compound; space group; theory; result
Rh6SnSb; Fm-3m; r²SCAN; "electron-phonon coupling strength 0.46; Σλ_ν/λ for the three lowest phonon branches (ν = 1–3) 16 %; critical temperature for superconductivity 0.79 K; anisotropic Tc 2.8 K; Tc^McMillan 0.88 K; Tc^AD 0.90 K"
SmMoO4F; P21/c, No. 14; r²SCAN; "phonon cutoff frequency 990 cm^-1; ⟨ωph⟩ 353 cm^-1; ΘD from the first moment of the phonon DOS 677 K; maximum phonon gap 258 cm^-1; ZPVE 65.7 meV/atom; gravimetric heat capacity at constant volume (298 K) 0.408 J/(g K)"